First-principles data

- CuY3O [P4/mbm]: WC density of electronic states g(E) within roughly 0.2 eV on either side of the Fermi level 0.772 states/eV per atom
- ReSnS2Se2 [P-3m1]: DFT-LDA volume per atom 20.2 Å³/atom
- Pb3MgS2SeTe [I4mm], +1.6% uniaxial strain along [110]: DFT (PBEsol) calculated bandgap energy 0.32 eV
- AgCu7 [Fm-3m]: LDA+SOC bulk modulus B 179 GPa
- Zn3Sr3SeTeS4 [C2]: hybrid DFT (HSE06) calculated bandgap energy 2.11 eV
- ordered TiTa0.5Nb2.5 [P4_2/mmc], on the lattice of Ti2TaMo5: DFT (PBEsol) density of electronic states g(E) within roughly 0.4 eV on either side of the Fermi level 1.374 states/eV per atom
- Mg2CuGaSe4 [I-4], at 6 GPa: GLLB-SC CBM effective mass 0.20 m₀
- RuAl5 [P-3m1]: DFT (PBEsol) volume per atom 15.4 Å³/atom
- Na2LiF6 [P321]: TPSS (remark: doubtful: it includes the strain energy of another functional's geometry) formation energy from the elements -1.54 eV/atom
- ordered Mo0.5W0.5N2 [P-6m2]: PBEsol+DMFT largest local d moment surviving at long times in the paramagnet 0.000 μ_B, largest equal-time local magnetic moment of any d shell 1.658 μ_B
- HfTaW2O8 [C2/m], on the lattice of HfTaTi2O8: MGGAC (remark: doubtful: the cells may be in different spin or electronic states, so their differences needn't come from the stated change) density of electronic states g(E) within roughly 0.4 eV on either side of the Fermi level 0.678 states/eV per atom
- ordered Zr0.5Ti0.5Ni2Te3 [Pm]: r2SCAN+rVV10 volume per atom 23.3 Å³/atom
- CrRb2Cl2Br2 [I4/mmm], spins alternating (110) planes: hybrid DFT (HSE06) maximum spin magnetic moment on a single atom 3.652 μ_B
- AlIn2TeSe2 [Cm], -2% biaxial strain in the (001) plane: r2SCAN+D3(BJ) (remark: doubtful) CBM effective mass 0.38 m₀
- In8AlGaP6Sb4 [C2], +4.5% shear strain between [100] and [010]: DFT (PBEsol) (remark: doubtful: the gap is so narrow that the bands may be crossed or inverted) calculated bandgap energy 0.02 eV
- Mg2GeO4 [Cmc2_1]: DFT (PBEsol) CBM effective mass 0.32 m₀
- LiHg2AlSe4 [I-4]: SevenNet-l3i5 (machine-learned potential) min. optical phonon freq. at Γ (imag. as negative) 30.71 cm-1
- SnCdMg4S6 [P2/m]: hybrid DFT (HSE06) calculated bandgap energy 1.22 eV
- SrH2S2 [P-3m1]: revPBE0 calculated bandgap energy 5.42 eV
- Bi3SbSeTe5 [R3m], at 2 GPa: rev-vdW-DF2 volume per atom 31.6 Å³/atom
- Ag2B2S3Se [P1], P1 order with 42% unlike pairs: PET-OMat-S+D3(BJ) (machine-learned potential) bulk modulus B 88 GPa
- PbMg4SSe4 [R3m]: DFT (PBEsol) volume per atom 21.2 Å³/atom
- ordered Zr0.25Hf0.75Si0.75Ge0.25 [Pm]: vdW-DF-cx volume per atom 17.3 Å³/atom
- AlPt3 [Pm-3m], -1.6% biaxial strain in the (110) plane: LAK volume per atom 14.9 Å³/atom